{"formula": "(101̄0)-oriented wurtzite GaAs surface", "case": "3.5 Å film", "xc": "optB88-vdW", "ionization potential (IP) [eV]": 5.39, "measured": "GaAs (F-43m): ionisation energy = 5.4 eV"}
{"formula": "(112̄0)-oriented ordered Si₀.₅Ge₀.₅ surface", "sg": "P3m1, no. 156", "case": "7.9 Å film, hydrogen-capped", "xc": "GGA-PBE", "ionization potential (IP) [eV]": 4.63}
{"formula": "(112̄0)-oriented ordered Al₀.₅Ga₀.₅As surface", "sg": "P3m1, no. 156", "case": "16.0 Å film", "xc": "DFT-LDA", "ionization potential (IP) [eV]": 5.30}
{"formula": "(112̄0)-oriented ordered CsBr₀.₅Cl₀.₅ surface", "sg": "R3̄m, no. 166", "case": "5.0 Å film", "xc": "GGA-PBEsol", "ionization potential (IP) [eV]": 5.55}
{"formula": "KO3Cl phase II", "sg": "R3m", "case": "(11-20) surface, 5.7 Å film", "xc": "GGA-PBEsol", "ionization potential (IP) [eV]": 6.72}
{"formula": "(0001)-oriented hexagonal LaCl₃ surface", "case": "6.6 Å film", "xc": "HSE", "ionization potential (IP) [eV]": 7.81}
{"formula": "(001)-oriented B1 PbSe surface", "case": "12.5 Å film", "xc": "r²SCAN", "ionization potential (IP) [eV]": 4.63}
{"formula": "HPbOBr", "sg": "Pnma", "case": "(100) surface, 10.9 Å film", "xc": "HSE", "ionization potential (IP) [eV]": 7.22}
{"formula": "(112̄0)-oriented InBP₂ surface", "sg": "R3m, no. 160", "case": "7.3 Å film", "xc": "r2SCAN+rVV10", "ionization potential (IP) [eV]": 5.20}
{"formula": "(112̄0)-oriented CdZn₂S₂Se surface", "sg": "P3m1, no. 156", "case": "7.9 Å film", "xc": "PBE+D3(BJ)", "ionization potential (IP) [eV]": 5.86}
{"formula": "Ag₄BrClI₂", "sg": "I4mm, no. 107", "case": "nanosheet, 1 layer", "xc": "rVV10", "remark": "doubtful", "ionization potential (IP) [eV]": 6.41}
{"formula": "(112̄0)-oriented 2H-LiNbS₂ surface", "case": "8.3 Å film", "xc": "GGA-PBE", "ionization potential (IP) [eV]": 4.05}